Simulation summary

With the study of doping limits (r²SCAN, against HSE06's band edges), we obtain for LuIn3O6 [R3, No. 146] a depth of the n-type pinning level below the bottom of the conduction band of -1.22 eV.
Calculations on chalcopyrite CuBS2 with r²SCANh yield a formation energy from the elements of -0.48 eV/atom.
With HSE, we obtain for orthorhombic CaSnO3 a calculated Eg^dir of 4.32 eV, a calculated energy gap including spin-orbit interaction of 4.23 eV, a volumetric mass density of 5.57 g/cm^3 and an energy above the convex hull of competing phases of -9 meV atom⁻¹. Experimentally, it has a band gap of 4.4 eV (orthorhombic perovskite) and a density of 5.572 g/cm³ (perovskite type, X-ray cell volume).
Calculations on Sr3Bi2Se6 [R-3m, No. 166] with r²SCAN+rVV10 yield a calculated Eg^dir of 0.95 eV.